Calculated properties

compound, space group, functional, ΔE_f [eV atom⁻¹]
MgPd9TlPb intermetallic, "I4mm, No. 107", r²SCAN, -0.33
Li3InGe2 (lithium indium germanide), "I4_1/amd, No. 141", r²SCAN, -0.27
RbAg2PS4, I-42m, HSEsol, -0.58
Cs2Mn2VS4, Ibam, r2SCAN+rVV10, -1.28
GdAg4Zn intermetallic, "F-43m, No. 216", r²SCAN, -0.10
Gd2HfO5 (gadolinium hafnium oxide), "Cmcm, No. 63", r²SCAN, -3.73
K2MnO7P2, "P1, No. 1", r2SCAN+U, -2.51
NaLiHgO2 (sodium lithium mercury oxide), "P4/nmm, No. 129", HSE, -1.23